Simulation summary

Crystal	Symmetry	Method	Result
Ca2MgIr2	Immm	r2SCAN	binding energy per atom relative to free atoms (SOC included) 4.15 eV/atom
La4Ag2ZnAl	R-3m	r2SCAN	optical reflectivity R at 450 nm 55 %; optical reflectivity R at 550 nm 55 %; optical reflectivity R at 633 nm 55 %; optical reflectivity R at 650 nm 55 %
Ca2HgF6	Immm	r2SCAN	number of electrons in occupied 5d states per Hg atom 9.9; mercury 5d band centre (filled states only, valence band top at zero) -3.27 eV; number of electrons in occupied 2p states per F atom 5.8; fluorine 2p band centre (filled states only, valence band top at zero) -1.90 eV
K2SrPbO4	P2/m	r2SCAN	number of electrons in occupied 3p states per K atom 6.0; potassium 3p band centre (filled states only, valence band top at zero) -12.21 eV; number of electrons in occupied 6s states per Pb atom 1.1; lead 6s band centre (filled states only, valence band top at zero) -6.25 eV; number of electrons in occupied 6p states per Pb atom 1.0; lead 6p band centre (filled states only, valence band top at zero) -2.42 eV